t-ZrO2 (space group P42/nmc) with 12.5% V on the cation sublattice and 3.12% compensating cation vacancies per cation site, fully relaxed, single Zr27V4O64 SQS
functional: r2SCAN+rVV10
remark: the tetragonal cell is distorted, and is tetragonal only on average
density (ρ): 5.674 g/cm³
effective infrared-active mode frequency: 279 cm^-1

TiAl (P4/mmm), randomly placed Al vacancies, 11.8 per 100 lattice sites, or 24% of the Al sites
functional: GGA-PBEsol
remark: the lattice partly rebuilt itself on relaxing; a cell changed shape, which a film might not allow
D_calc: 3.92 g/cm³
relative volume difference from the pristine crystal with the same number of sites (uncertain by 0.5 percentage points or more): -8.1 %

Gd,Ti-codoped polar orthorhombic (Pca2_1) ZrO2 with Gd on 12.5% and Ti on 6.25% of the cation sites and compensating vacancies on 3.12% of the O sites, fully relaxed, single Zr26Gd4Ti2O62 SQS
functional: r2SCAN+rVV10
remark: the polar phase is strongly distorted
density (ρ): 6.181 g/cm³
effective infrared-active mode frequency: 283 cm^-1

Co (P63/mmc), randomly placed interstitial N atoms, 6.2 per 100 lattice sites, begun with parallel moments
functional: GGA-PBEsol
D_calc: 9.26 g/cm³
relative volume difference from the pristine crystal with the same number of sites (uncertain by 0.5 percentage points or more): 3.8 %